| formula | space group | theory | remark | result | measured |
|---|---|---|---|---|---|
| PtSSe on PtSe2 | - | HSE06 with r2SCAN's spin-orbit shift | - | computed bandgap of PtSe₂ 1.74 eV; computed bandgap of PtSSe 2.11 eV | - |
| 1L-LaOBr/1L-SiH | - | r2SCAN+rVV10 with HSE06 band edges | this method failed a lab check: barrier for holes | VBO (SiH relative to LaOBr) 2.36 eV | - |
| Sr₂CuO₂I₂ homobilayer | - | r2SCAN+rVV10 | - | interfacial work of separation 0.254 J m-2; shear-mode force constant per unit area 15.5 GPa/nm; vertical gap between the layers' outermost atomic centres 3.17 Å | - |
| ZnCd₂S₃ | Imm2 | an estimate of the branch point (r2SCAN) | - | EBP − E_VBM 1.48 eV | - |
| rhombohedral CaCN₂ (011̄2) contacted by cubic TiC (100) | - | r2SCAN+rVV10 with HSE06 band edges | this method failed a lab check: a barrier's change between two metals on one substrate | barrier height ΦBn 2.92 eV; barrier height ΦBp 1.94 eV | - |
| hexagonal Mg (0001) with a cubic LaB₆ (111) overlayer | - | r2SCAN+rVV10 | - | separation work 1.29 J m-2; shortest nearest-neighbor distance across the interface 2.37 Å; V_CPD 0.195 eV | - |
| Fm-3m Au(110) on P-4m2 Ga2AsP(100) [zincblende (110)] | - | r2SCAN+rVV10 with HSE06 band edges | this method failed a lab check: a barrier's change between two metals on one substrate | barrier height ΦBn 1.07 eV; barrier height ΦBp 0.688 eV | - |
| rhombohedral Al₂O₃ (0001) with a cubic RuTe₂ (111) overlayer | - | r2SCAN+rVV10 | - | separation work 0.583 J m-2; shortest nearest-neighbor distance across the interface 2.79 Å; interface dipole (ID) -1.06 eV | - |
| Bi (0001)/Ta₂O₅ (111) (B-type pentoxide type) | - | r2SCAN+rVV10 | this method failed a lab check: a work of adhesion's change between two substrates | ideal work of separation (W_sep) 0.330 J m-2; work of adhesion Wad (at most 2γ_metal) 0.333 J m-2 | - |
| P6/mmm NbAu2(10-10) on P212121 BaSiO3(001) | - | r2SCAN+rVV10 | - | shortest nearest-neighbor distance across the interface 2.18 Å; interface dipole (ID) 3.79 eV | - |
| P21/m ZrTe3(10-1) on Fd-3m ZnAl2O4(110), fit 4 | - | r2SCAN+rVV10 | this method failed a lab check: work of separation | separation work 0.687 J m-2 | - |
| cubic RuSi (110)/cubic BAs (110) stack | - | r2SCAN+rVV10 with HSE06 band edges | - | VBO (RuSi relative to BAs) 0.457 eV; CBO (RuSi relative to BAs) -0.601 eV | - |
| monoclinic Bi₂Se₃O₁₀ (100) with a body-centered cubic Mo (110) overlayer | - | r2SCAN+rVV10 | - | shortest nearest-neighbor distance across the interface 2.00 Å; interface dipole (ID) -1.02 eV | - |
| Ni₅Mn | Cmmm | r2SCAN+rVV10 | - | work of adhesion to Al(001) (r2SCAN+rVV10) 3.87 J m-2; r2SCAN+rVV10 interfacial energy with Al(001) -0.16 J m-2; r2SCAN+rVV10 wetting ratio with Al(001) 1.579 | - |
| tetragonal PrOBr (001) contacted by rhombohedral Bi (011̄2) | - | r2SCAN+rVV10 with HSE06 band edges | this method failed a lab check: a barrier's change between two metals on one substrate; 4f levels left out | barrier height ΦBn 1.64 eV; barrier height ΦBp 3.74 eV | - |
| monoclinic Bi₂Se₃O₁₀ (100) with a body-centered cubic K (110) overlayer | - | r2SCAN+rVV10 | - | shortest nearest-neighbor distance across the interface 2.62 Å; interface dipole (ID) -2.59 eV | - |
| ZnCdSe (Zn fraction 0.5)–Cd₀.₃₇₅Mg₀.₆₂₅S₀.₁₈₇₅Se₀.₈₁₂₅ heterointerface grown on InP(001) | - | HSE06+SOC | - | CBO (Cd₀.₃₇₅Mg₀.₆₂₅S₀.₁₈₇₅Se₀.₈₁₂₅ relative to Zn₀.₅Cd₀.₅Se) 0.398 eV; VBO (Zn₀.₅Cd₀.₅Se relative to Cd₀.₃₇₅Mg₀.₆₂₅S₀.₁₈₇₅Se₀.₈₁₂₅) 0.526 eV; computed bandgap of Zn₀.₅Cd₀.₅Se 1.75 eV; computed bandgap of Cd₀.₃₇₅Mg₀.₆₂₅S₀.₁₈₇₅Se₀.₈₁₂₅ 2.67 eV | - |
| CdZn4S5 | P3m1 | r²SCAN | - | magnetic moment per atom 0.00 μ_B/atom | - |
| Ag(001) on ZnO(10−10) (wurtzite structure) | - | r2SCAN+rVV10 with HSE06 band edges | - | barrier height ΦBn 0.283 eV | Ag on ZnO: Schottky barrier for electrons 0.69 eV ((0001) face, O-terminated, n-type) |
| single-layer SnS₂ supported on Mo (111) | - | r2SCAN+rVV10 with HSE06 band edges | the sheet didn't stay whole; this method failed a lab check: a barrier's change between two contacts, against spectra | barrier height ΦBn 0.922 eV; barrier height ΦBp 1.54 eV | - |
| Ge–SiGe (Ge fraction 0.5) heterointerface grown on Si₀.₀₃Ge₀.₉₇(001) | - | HSE06+SOC | - | CBO (Si₀.₅Ge₀.₅ relative to Ge) -0.334 eV; VBO (Ge relative to Si₀.₅Ge₀.₅) 0.304 eV; computed bandgap of Ge 0.715 eV; computed bandgap of Si₀.₅Ge₀.₅ 0.684 eV | - |
| SnSe (010) (Cmcm) contacted by fcc Cu (111) | - | r2SCAN+rVV10 with HSE06 band edges | this method failed a lab check: a barrier's change between two metals on one substrate | barrier height ΦBn 0.237 eV; barrier height ΦBp 0.253 eV | - |
| CuAu (101)/YVO₄ (110) (zircon type) | - | r2SCAN+rVV10 | - | film–substrate separation 2.05 Å | - |
| γ-KNO₃ (112̄0)/tetragonal CuGaSe₂ (101) stack | - | r2SCAN+rVV10 with HSE06 band edges | - | VBO (KNO₃ relative to CuGaSe₂) -3.77 eV; CBO (KNO₃ relative to CuGaSe₂) -0.0760 eV | - |